Calculated properties

When TiZnCd2In3 in C2/m is calculated with r2SCAN+rVV10, the density of states within about 0.2 eV of the Fermi energy is 0.340 states/eV per atom.
When Ta3VC4 in Pm-3m (-0.8% uniaxial strain along [001]) is calculated with DFT (PBEsol), the density of states within about 0.2 eV of the Fermi energy is 0.434 states/eV per atom, the elastic strain energy is 1.402 meV/atom and the uniaxial stress σ (positive in tension) is -5.108 GPa.